DFT results

formula & symmetry & system & functional & film thickness required to reach an optical density of 3 at 193 nm [nm] & Re(ñ) of the film at 193 nm & k (film, λ = 193 nm) \\
\hline
antiperovskite Fe₃NNi & - & gap: HSE06 & r²SCAN, with independent particles & 60 & 1.73 & 1.78 \\
BaMnTeO6 & P312 & gap: HSE06 & r²SCAN+U with the gap of HSE06, with independent particles & 119 & 2.23 & 0.88 \\
BaCu₈P₄ & I4/m, no. 87 & gap: HSE06 & r²SCAN, with independent particles & 67 & 1.74 & 1.61 \\
UIrGe & Pnma & gap: HSE06 & r²SCAN, with independent particles & 49 & 1.89 & 2.15 \\
GaSnTi₄ & P6̄m2, no. 187 & gap: HSE06 & r²SCAN+rVV10, with independent particles & 49 & 1.99 & 2.17 \\
Ga₃OTi₅ & P6₃/mcm, no. 193 & gap: HSE06 & PBEsol, with independent particles & 45 & 1.78 & 2.37 \\
Si₃Y₄ & I4̄3d, no. 220 & gap: HSE06 & r²SCAN, with independent particles & 50 & 1.68 & 2.13 \\
Ge₃MgTb₂ & Pnma, no. 62 & gap: HSE06 & r²SCAN, with independent particles & 49 & 1.28 & 2.26 \\
PW₃ & I4̄2m, no. 121 & gap: HSE06 & r²SCAN, with independent particles & 43 & 2.21 & 2.40 \\
Bi5Cu4S10 & C2/m & gap: HSE06 & r²SCAN, with independent particles & 57 & 1.55 & 1.91 \\
Bi₅Ca₂Rh₃ & Cmc2₁, no. 36 & gap: HSE06 & r²SCAN, with independent particles & 52 & 1.25 & 2.14 \\
Sr2RhO3 & Immm & gap: own & r²SCAN, with independent particles & 76 & 2.19 & 1.38 \\